compound	system	theory	remark	result
the reaction Mo(PF)F* → MoF* + PF* on Mo(110)	-	harmonic transition-state theory on r²SCAN+rVV10//rev-vdW-DF2	the same calculation in rev-vdW-DF2 missed its lab check on barriers	log10 of the forward rate constant in s⁻¹ (200 °C) 3.0; log10 of the forward rate constant in s⁻¹ (300 °C) 4.8; log10 of the forward rate constant in s⁻¹ (400 °C) 6.0; log10 of the backward rate constant in s⁻¹ (300 °C, per site at unit coverages) 5.4
reaction Al(Me-amd)(CH3)* → Al(Me-amd)* + CH3* on Ru(10-11)	Me-amd: N,N'-dimethylacetamidinate	harmonic transition-state theory on rev-vdW-DF2	this method missed its lab check on barriers	log10 of the forward rate constant in s⁻¹ (200 °C) 6.1; log10 of the forward rate constant in s⁻¹ (300 °C) 6.9; log10 of the forward rate constant in s⁻¹ (400 °C) 7.5; log10 of the backward rate constant in s⁻¹ (300 °C, per site at unit coverages) 4.9
loss of one H from BH2OC(CF3)(CHC(CF3)(O))* to form BHOC(CF3)(CHC(CF3)(O))* and H* on rhodium (211)	-	harmonic transition-state theory on RPBE//rev-vdW-DF2	-	log10 of the forward rate constant in s⁻¹ (200 °C) 13.0; log10 of the forward rate constant in s⁻¹ (300 °C) 13.1; log10 of the forward rate constant in s⁻¹ (400 °C) 13.1; log10 of the backward rate constant in s⁻¹ (300 °C, per site at unit coverages) 7.4; log10 of the reaction probability per collision from the gas (300 °C) -0.1
elementary step SiH3N(CH3)2* → SiH2N(CH3)2* + H* on the Si-terminated (011) surface of IrSi (axes b < a < c)	-	harmonic transition-state theory on rev-vdW-DF2	this method missed its lab check on barriers; a pose with a barely broken bond is lower; it probably has a faster way to split; the saddle is mainly another motion than the bond's breaking	log10 of the forward rate constant in s⁻¹ (200 °C) 11.5; log10 of the forward rate constant in s⁻¹ (300 °C) 11.6; log10 of the forward rate constant in s⁻¹ (400 °C) 11.6
the reaction MoO2Cl* → MoOCl* + O* on Si-terminated tetragonal MoSi2(112)	-	harmonic transition-state theory on RPBE//rev-vdW-DF2	the surface itself rearranges; the saddle has no imaginary mode on a rigid slab	log10 of the forward rate constant in s⁻¹ (200 °C) 2.1; log10 of the forward rate constant in s⁻¹ (300 °C) 4.0; log10 of the forward rate constant in s⁻¹ (400 °C) 5.2
reaction Ir(EtCp)(cod)* → Ir(cyclo[C(CHCH3)CHCHCHCH])(cod)* + H* on Ir(211)	cod: 1,5-cyclooctadiene	harmonic transition-state theory on rev-vdW-DF2	this method missed its lab check on barriers	log10 of the forward rate constant in s⁻¹ (200 °C) 6.5; log10 of the forward rate constant in s⁻¹ (300 °C) 7.7; log10 of the forward rate constant in s⁻¹ (400 °C) 8.6; log10 of the backward rate constant in s⁻¹ (300 °C, per site at unit coverages) -2.2; log10 of the reaction probability per collision from the gas (300 °C) 0.0
reaction Ti(CH3)Cl3* + Si* → Ti(CH3)Cl2* + SiCl* on Si-terminated C49-TiSi2(021) (axes a < c < b)	-	harmonic transition-state theory on RPBE//rev-vdW-DF2	-	log10 of the forward rate constant in s⁻¹ (200 °C, per site at unit coverages) 6.0; log10 of the forward rate constant in s⁻¹ (300 °C, per site at unit coverages) 7.0; log10 of the forward rate constant in s⁻¹ (400 °C, per site at unit coverages) 7.7
the reaction Mo(NH2)F6* → Mo(NH)F6* + H* on Mo/N-terminated β-Mo2N(001)	-	harmonic transition-state theory on optB88-vdW//rev-vdW-DF2	the same calculation in rev-vdW-DF2 missed its lab check on barriers	log10 of the forward rate constant in s⁻¹ (200 °C) 1.4; log10 of the forward rate constant in s⁻¹ (300 °C) 3.5; log10 of the forward rate constant in s⁻¹ (400 °C) 4.9; log10 of the backward rate constant in s⁻¹ (300 °C, per site at unit coverages) 4.7